First-principles data

ordered Hf0.25Zr0.75O2 (space group No. 25) by WC (remark: doubtful: it includes the strain energy of another functional's geometry) -> heat of formation -3.52 eV atom⁻¹